Calculated properties

HfZrMoTiO8 (P222, No. 16), +1.6% strain along the [010] axis, no transverse cell relaxation
functional: mTASK
net spin moment: 0.2 μB/atom

Hf5TaVC3 (P3m1, No. 156), under 3 GPa
functional: vdW-DF2
net spin moment: 0.1 μB/atom

TiFeCoGe (F-43m, No. 216)
functional: r²SCAN
net spin moment: 0.3 μB/atom

TiFe4Ir (F-43m), spins up-up-down-down
functional: HSE
net spin moment: 0.1 μB/atom

Ti6IrCo (I4/mmm, No. 139)
functional: LDA (VWN)
net spin moment: 0.1 μB/atom

TlCdCrI6 (P312, No. 149)
functional: GGA-PBEsol
net spin moment: 0.3 μB/atom

MnIr2Al3 (P4/mmm, No. 123), (110) plane strained biaxially by -3.6%
functional: rMS-RPBEl
net spin moment: 0.3 μB/atom

Mo2Co5Ir (Amm2, No. 38)
functional: rev-vdW-DF2
net spin moment: 0.2 μB/atom

Fe3B (Pnma)
functional: r²SCAN
net spin moment: 1.7 μB/atom

LaCoGe (P4/nmm), spins alternating (001) planes
functional: r²SCAN
remark: doubtful: it relaxed to a cell whose proportions differ from the given one's by over 8%
net spin moment: 0.0 μB/atom

CaMn2P2 (I4/mmm), -0.5% biaxial strain in the (001) plane
functional: LDA
net spin moment: 0.4 μB/atom

TiCo3Pt5 (Imm2, No. 44)
functional: GGA-PBEsol
net spin moment: 0.6 μB/atom